compound, space group, case, method, remark, result
orthorhombic Al12Nb2TiW, "Cmm2, orthorhombic", "neutral Nb-site vacancy (site 1 of 2), 48-atom cell, μ_i = μ_i(pure element)", HSE06, doubtful: it includes the strain energy of another functional's geometry, formation energy 2.97 eV
rhombohedral GeInTe2, "R-3m, rhombohedral", -, PBEsol, -, formation energy -0.18 eV/atom
monoclinic IrPS3Se, "C2/m, monoclinic", -, r2SCAN+D3(BJ), doubtful, mean electron effective mass 0.78 m_e
triclinic BBe2H3O5, "P1, triclinic", "sheet, N = 3 layers", MACE-MPA-0+D3(BJ) (machine-learned potential), -, cleavage energy 2.36 J/m2
orthorhombic Cu2Sr2Zn, "Immm, orthorhombic", -, LDA, -, density of states within about 0.2 eV of the Fermi level 0.517 states/eV per atom
rhombohedral Ga4InPSb4, "R3m, rhombohedral", -, PBEsol, -, formation energy -0.09 eV/atom
Hf2ZrTiO2, C2/m, -, PBEsol, -, formation energy -1.83 eV/atom
monoclinic Ir2PdY3, "C2/m, monoclinic", "Ni substituting for Pd, site fraction 1/4", SevenNet-l3i5 (machine-learned potential), -, substitution energy 1.06 eV
D022 Al3Nb, -, "Cd substituting for Nb, doped with 11.1% cadmium", PBEsol, -, density of states within about 0.4 eV of the Fermi level 0.235 states/eV per atom
Ca2Mn2O2SSe, P1, "Al substituting for Mn (9-fold site), 1 in 8", DD-RSH-CAM, -, calculated widest gap near the Fermi level 2.098 eV; calculated gap between filled and empty levels 1.085 eV; net spin moment of the cell 4 μB; largest spin moment on one atom 4.308 μB
monoclinic Ge2SSn2Te3, "Cm, monoclinic", -, r²SCAN, -, calculated band gap 0.32 eV
Sc4RuPd3, P4/mmm, -, PBEsol, -, calculated band gap 0.00 eV
monoclinic CuGaOS, "P2_1/c, monoclinic", "(001) surface, d_slab = 5.9 Å", r²SCAN, -, calculated band gap 2.43 eV
monoclinic HfMoN6Ti4, "C2/m, monoclinic", -, SOGGA, -, density of states within about 0.4 eV of the Fermi level 0.402 states/eV per atom
1T-HfTe2, P-3m1, "Zn substituting for Hf, 1 in 9", HSE06, -, density of states within about 0.4 eV of the Fermi level 0.251 states/eV per atom
Cd2Zn3S3Se2, R3m, "(11-20) surface, 6.0 Å film", r²SCAN, -, electron affinity 3.77 eV
tetragonal Mn4Ti5W, "P4/mmm, tetragonal", "(110) surface, d_slab = 4.2 Å", r²SCAN, doubtful, surface energy 1.85 J/m2
monoclinic Bi2Sc3Se, "C2/m, monoclinic", "neutral Bi-site vacancy (site 2 of 3), 36-atom simulation cell", r²SCAN, -, density of states within about 0.4 eV of the Fermi level 0.483 states/eV per atom
monoclinic AsLa4PSe2, "C2, monoclinic", -, r²SCAN, -, formation energy -2.11 eV/atom
rhombohedral MgPbSe2, "R3m, rhombohedral", "(11-20) surface, d_slab = 10.0 Å", r2SCAN+rVV10, -, surface energy 0.54 J/m2
CrVO4-type O4PTl, -, "Cd substituting for Tl, site fraction 1/6", PBEsol, -, calculated widest gap near the Fermi level 1.079 eV; calculated gap between filled and empty levels 0.000 eV
Co2Pd2Ni, R3m, "(11-20) surface, 5.2 Å film", HSE12s, "doubtful: the run may have ended in a false, metastable or unconverged electronic or spin state", work function 4.53 eV
tetragonal Ag2GeSiSr, "I4mm, tetragonal", "(100) surface, d_slab = 8.7 Å", PBEsol, -, work function 3.87 eV
Ti8MnCu3, P4/mmm, -, r²SCAN, -, lattice constant a 2.948 Å; lattice constant c 20.73 Å